First-principles data

[r2SCAN] Pa2Sb in No. 139: volume = 26.7 Å³/atom
[r2SCAN+rVV10] NiAs-type MgPo: magnetic moment = 0.00 μB/atom
[VASP (mBJ)] 1.4 µm of Al3InP4, doped to 3e16 cm⁻³ (remark: an upper limit): log10 of the tunnelling current at breakdown = -20 A/cm²
[r2SCAN] LiGaO2 in No. 227: density = 5.14 g/cm³, energy above competing phases = 36 meV/atom, cohesive energy = 4.68 eV/atom [experiment: LiGaO2 (orthorhombic, class 2mm, Pna21): density 4.19 g/cm³]
[ΔSCF r2SCAN with Berry-phase dipoles] VV⁰ in strained 3C-SiC with ε = (+2%, +2%, −2%): Stark dipole along z = -2.13 D
[r2SCAN] Er2CdS4 in Fd-3m: density = 5.51 g/cm³, energy above competing phases = -13 meV/atom [experiment: density 5.47 g/cm³ (spinel, X-ray density)]
[the study of a defect (r2SCAN, against HSE06's band edges)] YAgTe2 in No. 113, interstitial hydrogen atom (H(i)): defect's formation energy in mid-gap, under the growth that favours it = 1.92 eV
[our DFT code (PBEsol)] (−111) facet of monoclinic HfO2 after addition of 1 chlorine, 1 oxygen and 3 hydrogen atoms (geometry 676456): energy from the start = 0.02 eV